Simulation summary

| Compound | Symmetry | Method | Result |
|---|---|---|---|
| Ir3Rh2Y | P6/mmm | r2SCAN meta-GGA | reflectivity for light of wavelength 450 nm 60 %; reflectivity for light of wavelength 550 nm 66 %; reflectivity for light of wavelength 633 nm 67 %; reflectivity for light of wavelength 650 nm 68 % |
| K3Rb3Te4S2 | P-62m | r²SCAN+rVV10 | energy above hull (E_hull) 53 meV per atom; cohesive energy 2.80 eV per atom; mass per unit volume 3.25 g/cm3; formation enthalpy with spin-orbit coupling -1.007 eV per atom |
| CoMn4V3 | P4/mmm | r2SCAN meta-GGA | ε_1 at 633 nm 8.9; optical dielectric constant (imaginary part, 633 nm) 19 |
| SnBa2Ge | Amm2 | r2SCAN meta-GGA | interband part of Im ε(ω) at a photon energy of 0.5 eV 15; interband part of Im ε(ω) at a photon energy of 0.75 eV 18; interband part of Im ε(ω) at a photon energy of 1 eV 6.9; interband part of Im ε(ω) at a photon energy of 1.25 eV 5.0; interband part of Im ε(ω) at a photon energy of 1.5 eV 6.2; interband part of Im ε(ω) at a photon energy of 2 eV 15 |
| C6H6AgClN4O4 | P-1 | r²SCAN+rVV10 | silver 4d occupation number per atom 9.8; occupied Ag 4d band center relative to the valence band maximum -2.10 eV; carbon 2p occupation number per atom 2.8; occupied C 2p band center relative to the valence band maximum -5.46 eV; oxygen 2p occupation number per atom 4.7; occupied O 2p band center relative to the valence band maximum -4.33 eV |
| C12H16Br2O2 | P-1 | r²SCAN+rVV10 | average QTAIM charge of C 0.17 e; average QTAIM charge of H 0.04 e; average QTAIM charge of O -1.18 e; average QTAIM charge of Br -0.15 e |
| α-copper(II) pyrophosphate | - | r2SCAN meta-GGA | ratio of bulk modulus to shear modulus 1.91; speed of sound (longitudinal) 6.23 km/s; v_t 3.46 km/s; average sound velocity 3.85 km/s; T_D 513 K; κ_min 1.5 W m⁻¹ K⁻¹ |
| Pt3IrLa2Ge4 | P-4m2 | r2SCAN meta-GGA | principal component of the electric field gradient at the lanthanum site 3.84 ×10²¹ V/m²; η_Q(La) 0.37; absolute value of the nuclear quadrupole coupling constant of lanthanum 19.1 MHz; highest-frequency La NQR line 4.04 MHz |
| CrCdCs2Cl6 | I4/mmm | r²SCAN+U+rVV10 | volume magnetization μ_0M 0.17 T |
| Yb2O6S | C2/c | r2SCAN meta-GGA | b-axis electron effective mass 8.9 m₀; electron effective mass along [001] 9.7 m₀ |
| PmO3H3 | P63/m | r²SCAN shifted to the HSE06 gap | refractive index perpendicular to the c axis at 589 nm 1.75; RI at 589 nm (along c) 1.78 |
| Zn6CuPt5 | P2/m | r2SCAN meta-GGA | reflectivity for light of wavelength 450 nm 52 %; reflectivity for light of wavelength 550 nm 58 %; reflectivity for light of wavelength 633 nm 61 %; reflectivity for light of wavelength 650 nm 62 % |